Computed values

| compound | space group | case | method | remark | magnetic moment [Bohr magnetons per atom] |
|---|---|---|---|---|---|
| CoRuNi$_{16}$ | C2/m, monoclinic | constrained to the CoRuCu$_{16}$ lattice | HSE12s | doubtful: the run may have ended in a false, metastable or unconverged electronic or spin state | 1.13 |
| HfTiVTe$_6$ | P3m1, trigonal | - | DFT (LDA) | - | 0.13 |
| Mn7In2O6 | C2/m | - | vdW-DF-C09 | - | 1.88 |
| Fe$_5$Co$_5$PtNi | Imm2, orthorhombic | (001)-plane biaxial strain: +1%, cell clamped out of plane | DFT-PBEsol | - | 1.95 |
| Fe2Co3Ga | P-3m1 | - | mBEEF | - | 1.67 |
| Co$_3$Au$_3$Sn$_2$ | Pm, monoclinic | uniaxial [010] strain of +1% | HSE12s | - | 0.00 |
| NbNi$_7$ | Fm$\bar{3}$m, cubic | - | MS-PBEl | - | 0.29 |
| Nb$_2$Co | P$\bar{3}$m1, trigonal | - | SCAN+rVV10 | - | 0.49 |
| MnIrO4 | P2/m | - | rVV10 | - | 0.36 |
| Bi$_2$RuAlO$_6$ | R$\bar{3}$, rhombohedral | (0001)-plane biaxial strain: +1.5%, cell clamped out of plane | revTPSS | - | 0.10 |
| Pd$_2$Pt$_2$Ni$_3$ | Cmmm, orthorhombic | - | DFT-PBEsol | - | 0.42 |
| Hf$_2$TiIrO$_8$ | C2/m, monoclinic | - | vdW-DF2 | - | 0.08 |